- ordered Hf0.5Zr0.5IrAs in P-4m2, #115: PBEsol+U lowest optical phonon frequency at Γ (imaginary shown as negative) 105.7 1/cm
- B20 PtAl, +2.4% uniaxial strain along [111]: MEAM (force field) lowest optical phonon frequency at Γ (imaginary shown as negative) 61.74 1/cm
- Ti4Cu3Hg in I4/mmm, #139: MACE-MPA-0 (machine-learned potential) lowest optical phonon frequency at Γ (imaginary shown as negative) 64.39 1/cm
- ordered In0.5Ga0.25Al0.25N in P3m1, #156: r2SCAN meta-GGA lowest optical phonon frequency at Γ (imaginary shown as negative) 66.53 1/cm, average lattice thermal conductivity at 300 K 54.13 W m-1 K-1, lattice thermal conductivity κ_⊥ (normal to c) at 300 K 63.74 W m-1 K-1, lattice contribution to the c-axis thermal conductivity at 300 K 34.91 W m-1 K-1, isotopically pure lattice thermal conductivity κ_pure at 300 K, averaged over x, y and z 55.03 W m-1 K-1
- B5N4Sb in Imm2: r2SCAN meta-GGA lowest optical phonon frequency at Γ (imaginary shown as negative) -561.4 1/cm
- BeHg3S4 in I-42m, +1% biaxial strain in the (001) plane: r2SCAN meta-GGA lowest optical phonon frequency at Γ (imaginary shown as negative) 28.73 1/cm
- MgCu2Zn2O5 in R3m: DFT (PBEsol) lowest optical phonon frequency at Γ (imaginary shown as negative) 52.72 1/cm
- V3PdN in Pm-3m, #221: GAM lowest optical phonon frequency at Γ (imaginary shown as negative) 111.6 1/cm
- ordered Mg0.25Zn0.75S0.5Se0.5 in R3m, #160, +0.5% uniaxial strain along [0001]: r2SCAN meta-GGA lowest optical phonon frequency at Γ (imaginary shown as negative) 46.17 1/cm, relative permittivity ε_r (electronic contribution, averaged over directions) 5.368, orientationally averaged refractive index in the long-wavelength limit 2.317, signed birefringence (n_ε − n_ω) -0.008
- Ba2MnZn2P2O2 in I4/mmm, #139, on the lattice of Ba2MnZn2As2O2: DFT (PBEsol) lowest optical phonon frequency at Γ (imaginary shown as negative) 59.96 1/cm
- MnInAl2 in I4/mmm, #139: DFT (PBEsol) lowest optical phonon frequency at Γ (imaginary shown as negative) 111.0 1/cm
- Li3LaSb2 in P-3m1, #164: DFT (PBEsol) lowest optical phonon frequency at Γ (imaginary shown as negative) 86.65 1/cm
- YIn2AlN4 in Cmmm, #65: SevenNet-0 (machine-learned potential) lowest optical phonon frequency at Γ (imaginary shown as negative) -72.02 1/cm
- In2CS in P-4m2, #115: DFT (PBEsol) lowest optical phonon frequency at Γ (imaginary shown as negative) 97.47 1/cm, average lattice thermal conductivity at 300 K 29.86 W m-1 K-1, lattice thermal conductivity κ_⊥ (normal to c) at 300 K 32.87 W m-1 K-1, lattice contribution to the c-axis thermal conductivity at 300 K 23.85 W m-1 K-1, isotopically pure lattice thermal conductivity κ_pure at 300 K, averaged over x, y and z 30.08 W m-1 K-1
- KGaSi in P63/mmc: PET-MAD-S 1.6+D3(BJ) (machine-learned potential) lowest optical phonon frequency at Γ (imaginary shown as negative) 58.94 1/cm
- strontium titanium trioxide in P21/m, #11, -1.5% uniaxial strain along [001]: r2SCAN meta-GGA lowest optical phonon frequency at Γ (imaginary shown as negative) 64.38 1/cm, relative permittivity ε_r (electronic contribution, averaged over directions) 3.366, orientationally averaged refractive index in the long-wavelength limit 1.835; vs experimental value: unstrained SrTiO3 (Pm-3m): refractive index = 2.417 (at 580 nm); unstrained SrTiO3 (perovskite, Pm-3m): electronic permittivity = 5.2